vdW-DF-C09 gives Lu substituting for Mo in MoIr3 (P63/mmc) (1 in 6) a N(E) within ~0.4 eV of E$_F$ of 0.555 states/eV per atom.

SCAN+rVV10 gives a Zn substitutional on Al (next to 4 Co and 4 Ti) in TiTaCo$_2$Al$_4$ (P4mm, No. 99) (6.25% Zn) a N(E) within ~0.4 eV of E$_F$ of 0.639 states/eV per atom.

DFT-HSE06 gives neutral interstitial Ge in GeNb$_2$SiSb$_2$ (P$\bar{4}$m2, No. 115) (24-atom cell) a N(E) within ~0.4 eV of E$_F$ of 0.321 states/eV per atom.

DFT-r2SCAN predicts that MgMoFe$_4$ (F$\bar{4}$3m, No. 216) (remark: doubtful) has a N(E) within ~0.4 eV of E$_F$ of 0.652 states/eV per atom, a spin polarization P close to the Fermi level of 21.13 % and a largest atomic spin magnetic moment of 2.495 Bohr magnetons.

SCAN+rVV10 gives Pd2P (Cmc21) a N(E) within ~0.4 eV of E$_F$ of 0.333 states/eV per atom.

DFT-r2SCAN gives a neutral Ag-on-P antisite (site 1 of 3) in Sr$_2$AgCu$_3$P$_4$ (P$\bar{4}$m2, No. 115) (30-atom cell) a N(E) within ~0.4 eV of E$_F$ of 0.303 states/eV per atom.

r²SCAN+D3(BJ) predicts that a Bi substitutional on vanadium (next to 6 Se) in Hf$_3$V$_2$Se$_9$Te (P3m1, No. 156) (1 in 6) has a N(E) within ~0.4 eV of E$_F$ of 0.282 states/eV per atom, a spin polarization P close to the Fermi level of 62.36 %, a total spin moment m$_s$ of the cell of 4.577 Bohr magnetons and a largest atomic spin magnetic moment of 1.534 Bohr magnetons.

N12 gives neutral interstitial Ca in Ca$_2$Ru$_2$O$_7$ (Imma, No. 74) (44-atom cell) (remark: doubtful) a N(E) within ~0.4 eV of E$_F$ of 0.460 states/eV per atom, a spin polarization P close to the Fermi level of 6.41 %, a total spin moment m$_s$ of the cell of 3.58 Bohr magnetons and a largest atomic spin magnetic moment of 1.501 Bohr magnetons.

DFT-PBEsol predicts that a Ca substitutional on Ba in BaPdNiZn (R3m, No. 160) (1 in 8) has a N(E) within ~0.4 eV of E$_F$ of 0.545 states/eV per atom.

DFT-HSE06 predicts that V$_5$Au (P2/m, No. 10) has a N(E) within ~0.4 eV of E$_F$ of 0.629 states/eV per atom.

DFT-HSE06 gives a Pb substitutional on In in Ti$_3$InN (C2/m, No. 12) (1 in 6) a N(E) within ~0.4 eV of E$_F$ of 0.455 states/eV per atom.

DFT (LDA) gives Ti$_8$Al$_4$C$_3$N (P2/m, No. 10) a N(E) within ~0.4 eV of E$_F$ of 0.408 states/eV per atom.

DFT (LDA) gives a neutral Zr interstitial in Sc6ZrSe8 (I4/mmm) (30-atom cell) a N(E) within ~0.4 eV of E$_F$ of 0.538 states/eV per atom.

DFT (LDA) predicts that Cd substituting for Mg in Ca2MgZn3 (P63/mmc) (1 in 6) has a N(E) within ~0.4 eV of E$_F$ of 0.539 states/eV per atom.

AM05 predicts that NiAs-type AlP (P63/mmc) (remark: doubtful) has a N(E) within ~0.4 eV of E$_F$ of 0.199 states/eV per atom.

WC predicts that Hf$_2$ScPdCu$_2$Zn$_3$ (Amm2, No. 38) has a N(E) within ~0.4 eV of E$_F$ of 0.732 states/eV per atom.

DFT-r2SCAN gives a neutral Cu monovacancy (12-fold site) in Zr$_5$Cu$_3$ (P4/mmm, No. 123) (32-atom cell) (remark: doubtful: the cells may differ in a second way, such as a distortion that only some of them made, so their differences needn't come from the stated change) a N(E) within ~0.4 eV of E$_F$ of 0.854 states/eV per atom.

MS-B86bl gives V$_3$Ru$_5$ (Pbam, No. 55) a N(E) within ~0.4 eV of E$_F$ of 0.519 states/eV per atom.

LAK gives Y$_6$SiS$_5$ (C2/m, No. 12) a N(E) within ~0.4 eV of E$_F$ of 0.363 states/eV per atom.

DFT-PBEsol gives a neutral W interstitial in W4C3 (R-3m) (28-atom cell) a N(E) within ~0.4 eV of E$_F$ of 0.442 states/eV per atom.

DFT-r2SCAN predicts that a neutral Y-on-Ni antisite in YNiP (P6$_3$/mmc, No. 194) (36-atom cell) (remark: doubtful: the average over energy may be far from the value at the Fermi level itself, and can even change the other way) has a N(E) within ~0.4 eV of E$_F$ of 0.455 states/eV per atom.

rMGGAC predicts that HfPd$_{14}$Al (P4/mmm, No. 123) has a N(E) within ~0.4 eV of E$_F$ of 0.901 states/eV per atom.

N12 gives a neutral Ti monovacancy in TiSn$_2$ (Fddd, No. 70) (36-atom cell) a N(E) within ~0.4 eV of E$_F$ of 0.784 states/eV per atom.

LAK predicts that a Ti substitutional on W in tungsten diboride (R$\bar{3}$m, No. 166) (25% Ti) has a N(E) within ~0.4 eV of E$_F$ of 0.253 states/eV per atom.

DFT-PBEsol gives Ru2CoPtAl4 (Cmmm) a N(E) within ~0.4 eV of E$_F$ of 0.440 states/eV per atom, a spin polarization P close to the Fermi level of 0.16 % and a largest atomic spin magnetic moment of 0.110 Bohr magnetons.

rev-vdW-DF2 gives Sr$_2$MgIr$_3$Sb$_4$ (P$\bar{4}$m2, No. 115) a N(E) within ~0.4 eV of E$_F$ of 0.515 states/eV per atom.

DFT-HSE06 gives Sn$_3$Si$_5$C$_6$Ge$_2$ (R3m, No. 160) a N(E) within ~0.4 eV of E$_F$ of 0.104 states/eV per atom.

DFT-r2SCAN gives Hf$_3$Rh$_4$Ni (P4/mmm, No. 123) a N(E) within ~0.4 eV of E$_F$ of 0.606 states/eV per atom.

DFT-HSE06 gives TiGa$_2$Al$_3$ (P$\bar{4}$m2, No. 115) a N(E) within ~0.4 eV of E$_F$ of 0.332 states/eV per atom.

DFT-HSE06 gives Ga substituting for Al in SrInAlGe2 (P3m1) (1 in 9) a N(E) within ~0.4 eV of E$_F$ of 0.090 states/eV per atom.

TM predicts that Na substituting for Sr in SrMg2InSn (I4mm) (1 in 9) has a N(E) within ~0.4 eV of E$_F$ of 0.282 states/eV per atom.

DFT-PBEsol predicts that an Au substitutional on Pt (4-fold site) in Y$_2$Pt$_3$ZnGa$_4$ (C222, No. 21) (1 in 9) has a N(E) within ~0.4 eV of E$_F$ of 0.496 states/eV per atom.